DFT results

| compound | space group | theory | mean electron mass [electron masses] |
|---|---|---|---|
| K$_{7}$O$_{2}$I$_{2}$Cl | I4/mmm | r2SCAN+rVV10 | 0.42 |
| copper mercury manganese oxide CuHgMn$_{2}$O$_{6}$ | C2/m | r2SCAN+U | 1.60 |
| C$_{17}$H$_{12}$ClNO | P-1 | r2SCAN+rVV10 | 11.00 |
| manganese scandium oxide MnSc$_{3}$O$_{7}$ | P2$_{1}$ | r2SCAN+U | 22.00 |
| zinc manganese aluminum selenide ZnMnAl$_{4}$Se$_{8}$ | C2 | DFT-r2SCAN | 0.33 |
| BaLa3Ni2O8 | Amm2 | r2SCAN+U | 0.49 |
| C8H17NSSi | P-1 | r2SCAN+rVV10 | 3.30 |
| LaO(O2) | Cmcm | DFT-r2SCAN | 4.50 |